hydroxylated monoclinic HfO2(001), with 7.6 bridging OH per nm², band of the bend of OH bonded to two Hf (mixed with the antisymmetric Hf-O stretch of OH bonded to two Hf; the 5th highest in wavenumber of 5 such; one mode per cell) at the reacting site before the step O-H* + HfCl4 → O-HfCl3* + HCl, 1.1 nm² cell by r2SCAN+rVV10 (remark: less sure, as it couples to atoms that were held) => share of the named motion in the band 54 %
hydroxylated α-Al2O3(0001), with 15.3 bridging OH per nm², band of the rock of CH3 bonded to Al (the higher in wavenumber of 2 such; 2 modes per cell) at the reacting site after the step O-SiMe3* + AlMe3 → O-AlMe2* + SiMe4 (earlier: SiMe3(NMe2) binds at O-H and loses NMe2 as HNMe2), 1.4 nm² cell by r2SCAN+rVV10 (remark: not checked against measurements; the product may have lower forms) => infrared intensity (per cell, field normal to the surface) 17 km/mol
bilayer of GaSe-type GaInS2 (S-Ga-In-S from the bottom) sliding from AbbA BaaB to AbbA CbbC stacking, sites lettered from the bottom, anions in capitals by optB86b-vdW (remark: not checked against measurements) => lattice constant (fixed at the lone layer's) 3.724 Å, change in the electrostatic potential step (vacuum above minus below) -3.5 mV, switchable 2D polarization (half the magnitude of the change in the vertical dipole per area) 0.016 pC/m, peak interlayer shear stress (out of AbbA CbbC stacking) 320 MPa
the reaction Ti(CH3)2Cp2* → Ti(cyclo[CCHCHCHCH])(CH3)2(Cp)* + H* on Si-terminated C54-TiSi2(111) precovered with 2.8 (Cp) per nm², 1.82 nm² cell by harmonic transition-state theory on RPBE//rev-vdW-DF2 (remark: the surface itself rearranges; may be too fast, as any rise to the separated fragments isn't counted) => log10 of the reaction probability per collision from the gas (300 °C, if the layer doesn't block it) -37.0
shorted capacitor of tetragonal (P4mm) BaTiO3 (001) between Ru(0001) electrodes, 11 cation planes thick, ending in BaO, hcp Ru strained to fit the film, single domain by HSE06 band edges on the r2SCAN+rVV10 line-up (remark: this method missed its lab check; an interface reacted) => electron barrier (interface that the polarization points away from) 0.93 eV, electron barrier (interface that the polarization points toward) 1.11 eV, hole barrier (interface that the polarization points away from) 2.40 eV, hole barrier (interface that the polarization points toward) 2.22 eV
bixbyite In2O3 [Ia-3], Se on O's site, net spin 1 μB at charge +3 and 0 μB at charge +2, in a metastable form at charge +2 by DD-r2SCAN (remark: it has rearranged away from the named sites; one charge is never the lowest (negative U); from an extrapolated curve; such barriers missed their lab check, and real ones can be far lower) => classical capture barrier from the configuration-coordinate curves (electron capture at charge +3) 0.06 eV
non-crystalline Ga-Zn oxide of metal composition Ga:Zn = 5:1, O atom (bonded to 3 Ga at 1.86 to 1.88 Å), defect-free, quenched sample 3 by r2SCAN with semicore states (remark: such values missed their lab check; a learned potential made the glass) => quadrupole coupling C_Q of ¹⁷O 5.16 MHz
single Cd atom on Se-deficient freestanding monolayer InSe, one Se atom removed from the top surface by RPBE on r2SCAN+rVV10 geometries (remark: not checked against measurements) => barrier to pass through the sheet from where it lands (from above) 1.50 eV, barrier to pass through the sheet from where it lands (from below) 1.42 eV
amorphous In-Ga-Zn-O (In:Ga:Zn = 3:2:1), In atom (neighbours O at 2.14, 2.14, 2.15, 2.18 and 2.22 Å; nearest metal Ga at 3.03 Å; 2.02 Å from the defect) at an O vacancy (charge +2; the missing O was bonded to 3 In; nearest metals In at 2.0 Å, In at 2.3 Å, In at 2.4 Å, Ga at 3.1 Å and Ga at 3.4 Å) by r2SCAN ΔSCF (remark: not checked against measurements; a learned potential made the glass; without the cell's charged background, about 0.2 eV higher per unit of positive charge) => core-level In 3d binding-energy shift (relative to its element's mean in the defect-free film) 0.77 eV
non-crystalline In-Ga oxide of metal composition In:Ga = 3:1, O atom (bonded to 3 In; 3.23 Å from the defect) at an O vacancy (charge 0; the missing O was bonded to 4 In; nearest metals In at 1.5 Å, In at 2.2 Å, In at 2.2 Å, In at 2.5 Å and In at 3.7 Å) by HSE06 on r2SCAN geometries (remark: such values missed their lab check; a learned potential made the glass) => quadrupole coupling C_Q of ¹⁷O 4.38 MHz
amorphous In-Ga-Zn-O (In:Ga:Zn = 3:1:1), O atom (bonded to 2 In and 2 Zn; 2.57 Å from the defect) at an O vacancy with one H 2.1 Å away (charge -1; as H on metal; the missing O was bonded to 1 In and 3 Zn; the metals nearest to the vacant site are Zn at 1.6 Å, Zn at 1.9 Å, In at 2.0 Å, Zn at 2.7 Å and Zn at 3.3 Å) by r2SCAN (remark: such values missed their lab check; a learned potential made the glass; it may ionize in a larger cell; metals trap two of the electrons, and in HSE06 such forms are almost never as stable as charge +1) => quadrupole coupling C_Q of ¹⁷O 4.98 MHz, field-gradient asymmetry η 0.65
near-interface O vacancy in HfO$_{2}$/Ge(001), 0.4 Å into the amorphous HfO2 from interface 1, the upper (001) face of Ge against HfO2, at a site bonded to 2 Ge + 1 Hf, Fermi level at the VBM of Ge, against O2 molecules by HISS (remark: one site in one model; includes a wider rearrangement of the stack; not checked against measurements) => formation energy (charge -1) 4.68 eV
bare Si$_{0.5}$Ge$_{0.5}$(100) in the p(2×2) buckled-dimer reconstruction, Si atom (bonded to 3 H and N; one of 3 alike) of intact adsorbed trisilylamine, coverage 0.82 per nm² by r2SCAN ΔSCF on r2SCAN+rVV10 geometries (remark: not checked against measurements; one random arrangement of the alloy; at best metastable, as a reacted form is lower) => core-level Si 2p3/2 binding-energy shift (relative to Si bonded to 3 H and N in gaseous SiH3(NSi2H6)) -0.51 eV, initial-state part of the Si 2p3/2 shift (relative to Si bonded to 3 H and N in gaseous SiH3(NSi2H6)) 1.46 eV, final-state (screening) part of the Si 2p3/2 shift (relative to Si bonded to 3 H and N in gaseous SiH3(NSi2H6)) -1.97 eV
nickel disilicide (NiSi$_{2}$) [Fm$\bar{3}$m, no. 225], one extra Pt atom, having taken the site of one Ni, which it pushed off by r2SCAN + defect scattering theory (remark: not checked against measurements; the real crystal may never be dilute in its defects; less reliable, as a host atom has left its site) => residual resistivity in the dilute limit 16.7 μΩ cm per at.%
non-crystalline In-Zn oxide of metal composition In:Zn = 1:2, O atom (neighbours In at 2.04 Å (which has 5 O), Zn at 2.07 Å (5 O), In at 2.09 Å (6 O)), defect-free, quenched sample 1, 1 eV broadening, energy scale calibrated to ZnO's measured peak by LAK with a full core hole on r2SCAN geometries (remark: not checked against measurements; a learned potential made the glass) => peak cross-section of the O K-edge absorption (1st of 3 peaks) 0.76 Mb, peak cross-section of the O K-edge absorption (2nd of 3 peaks) 0.72 Mb, peak cross-section of the O K-edge absorption (3rd of 3 peaks) 0.54 Mb
gaseous TeMe(vinyl), name: methyl(vinyl)tellurium by binary-encounter-Bethe (BEB) theory on Hartree-Fock orbitals with an ωB97M-V threshold (remark: this method missed its lab check) => peak total electron-impact ionization cross section 13.1 Å²
gaseous CHCl2I, name: dichloroiodomethane by binary-encounter-Bethe (BEB) theory on G0W0 levels//ωB97X-D3(BJ) (remark: not checked against measurements) => total electron-impact ionization cross section at 12 eV 0.772 Å², total electron-impact ionization cross section at 15 eV 2.90 Å², total electron-impact ionization cross section at 20 eV 6.38 Å², total electron-impact ionization cross section at 30 eV 10.9 Å², total electron-impact ionization cross section at 50 eV 14.0 Å², total electron-impact ionization cross section at 70 eV 14.3 Å²
aqueous cleavage of the Si-H bond of SiH-H on an edge of a ten-atom cage cut from silicon and capped with H, as on a (100) face (a cluster model of silicon) by OH⁻ with N(CH3)4⁺, 3 further explicit waters, etchant at 1 mol/L, its parts already together, associative path by ωB97M-V/SMD//B3LYP-D4 (remark: this method missed its lab check) => electronic energy of the reactant complex relative to the separated reactants -34.5 kJ/mol, electronic energy of the first transition state relative to the separated reactants (Si-O forms) -29.2 kJ/mol, electronic energy of the first intermediate relative to the separated reactants (adduct) -60.9 kJ/mol, electronic energy of the second transition state relative to the separated reactants (Si-H breaks) -11.4 kJ/mol, electronic energy of the second intermediate relative to the separated reactants (with the bond broken and a new group on the center) -6.8 kJ/mol, electronic energy of the third transition state relative to the separated reactants (H transfer) -3.8 kJ/mol
CH$_{2}$CCHC(CH$_{2}$)OH(ads) → CH$_{2}$CCHC(CH$_{2}$)O(ads) + H(ads) on NiSi(010) (Ni/Si termination, b < a < c) by RPBE//rev-vdW-DF2 (remark: not checked against measurements) => reaction energy (each species adsorbed separately) -0.48 eV
α-In$_{2}$Se$_{3}$-type monolayer of AlGaSe$_{3}$ (Se-Al-Se-Ga-Se from the bottom), the polar form is the one with its fourfold metal below, lowest form kept from a search in a 1×1 cell, on the polar form's lattice, space group P3m1 by r2SCAN+rVV10 (remark: not checked against measurements; only roughly relaxed, and may have returned to the polar or another known form) => energy relative to the polar form -321.00 meV per 5-atom cell, magnitude of the electrostatic potential step across it 1.73 V, thickness between its outer atomic planes 6.21 Å
bare Au(111), ordered monolayer of the amine C18H39N (R-NH2 → RNH2*, R = octadecyl), 4.58 molecules per nm², 1 per cell by rev-vdW-DF2 (remark: this kind of calculation missed its lab check; without the herringbone reconstruction) => monolayer thickness (from the uncoated surface's top atom to the molecules', not counting H) 20.0 Å
amorphous Ga-Zn oxide (Ga:Zn = 1:5), O atom (bonded to 4 Zn; 3.72 Å from the defect) at an O vacancy (charge +2; the missing O was bonded to 1 Ga and 3 Zn; nearest metals Zn at 2.2 Å, Zn at 2.4 Å, Zn at 2.8 Å, Ga at 2.9 Å and Ga at 3.1 Å) by r2SCAN (remark: not checked against measurements; a learned potential made the glass; includes a lasting rearrangement of the glass; without the cell's charged background, about 0.2 eV higher per unit of positive charge; with the core hole its sign may differ) => initial-state O 1s binding-energy shift (relative to its element's mean in the defect-free film) 0.59 eV, initial-state O 1s binding-energy shift (relative to the same atom without the defect) 0.03 eV
non-crystalline In-Zn oxide of metal composition In:Zn = 2:1, O atom (bonded to 4 In; 2.35 Å from the defect) at an O vacancy (charge 0; the missing O was bonded to 4 In; nearest metals In at 2.0 Å, In at 2.0 Å, In at 2.5 Å, In at 2.6 Å and In at 3.3 Å) by LAK on r2SCAN geometries (remark: such values missed their lab check; a learned potential made the glass; it may ionize in a larger cell; includes a lasting rearrangement of the glass) => quadrupole coupling C_Q of ¹⁷O 2.17 MHz
V_O–2F complex near the interface of a-HfO$_{2}$ on a-SiO$_{2}$, 5.5 Å into the amorphous HfO2 from interface 1 by r2SCAN (remark: one site in one model; shallow levels aren't counted) => stable charge across the gap of amorphous HfO2 0.00 e